DFT results

We ran GGA-PBEsol on Au3Ag2In2 (space group C2/m) and found that its theoretical electronic band gap is 0.0 eV.
When MgPdAu6 (space group I4/mmm) is calculated with HSE, the theoretical electronic band gap is 0.0 eV.